DFT results

We ran r2SCAN meta-GGA on TaCo4Ga3 in I4/mmm and found that its modulus of rigidity (G) is 98 GPa and its Young's modulus is 251 GPa.
When HfTa3C4 in Pm-3m is calculated with r2SCAN meta-GGA, the modulus of rigidity (G) is 228 GPa and the Young's modulus is 551 GPa.
We ran r2SCAN meta-GGA on Fe7GaAl4 in Cm and found that its modulus of rigidity (G) is 42 GPa and its Young's modulus is 114 GPa.
When LaInO in P4/nmm is calculated with r2SCAN meta-GGA, the modulus of rigidity (G) is 15 GPa and the Young's modulus is 42 GPa.